Simulation summary

SrCaPd10 in Pmmm, #47; DFT (r2SCAN); optical absorption per unit volume of a small spherical particle in water between 400 and 700 nm: 20 μm²/μm³; optical absorption per unit volume of a small spherical particle in water between 700 and 1350 nm: 4.1 μm²/μm³
Ni3RhPd in P-1, #2; DFT (r2SCAN); Fermi-level density of states: 1.05 per eV per atom
Ti3Ni3PdAs4 in Pm, #6; DFT (r2SCAN); As 4s electron count per atom (filled states): 1.6; centre of gravity of the occupied As 4s states with respect to the Fermi energy: -12.29 eV; As 4p electron count per atom (filled states): 3.8; centre of gravity of the occupied As 4p states with respect to the Fermi energy: -4.46 eV
Pd8AgBi2 in C2/m, #12; DFT (r2SCAN); ⟨V_Bader⟩(Pd): 16.6 Å³; ⟨V_Bader⟩(Ag): 15.9 Å³; ⟨V_Bader⟩(Bi): 19.4 Å³
CsNa2LiH4 in Cmcm; DFT (r2SCAN); ΔE_hull: 36 meV per atom; cohesive energy of the solid: 2.01 eV atom⁻¹; ρ_calc: 2.35 g/cm^3
K2CeBr2Cl4 in C2/m, #12; r2SCAN+rVV10; Vzz at the K nucleus: -0.44 ×10²¹ V/m²; EFG asymmetry (K): 0.71; K quadrupolar coupling constant CQ (absolute value): 0.645 MHz; highest-frequency K NQR line: 0.349 MHz; Vzz at the Ce nucleus: -5.22 ×10²¹ V/m²; EFG asymmetry (Ce): 0.79
Sc3MnZn2 in P4/mmm; DFT (r2SCAN); ωp: 3.36 eV; √⟨v_F²⟩: 2.85 ×10⁵ m/s; product of resistivity and mean free path: 13.8 ×10⁻¹⁶ Ω m²; smallest intraband plasma frequency: 1.81 eV; maximum plasma frequency: 3.91 eV; resistivity × MFP along the best axis: 10.6 ×10⁻¹⁶ Ω m²
Fe4CoPt3 in I4/mmm; DFT (r2SCAN); V/N: 13 Å³/atom
Hf3O3N2 in Cmcm; DFT (r2SCAN); bulk modulus: 194 GPa
NdMn12 in I-4m2, #119; DFT (r2SCAN); highest spin magnetic moment μ_spin in any atom-centred sphere with 4f moments left out: 3.81 μB; energy of the lowest competing magnetic order relative to the lowest altermagnetic order: -17 meV per magnetic atom
Ti2Ta2Nb3 in C2/m, #12; DFT (r2SCAN); interband ε2 at 3 eV: 16; interband ε2 at 5 eV: 16
Zr4PTe4 in C2/m; r2SCAN+rVV10; lightness (L*): 74; color coordinate a*: -1; b* (CIELAB color): 7; C* (CIELAB color): 7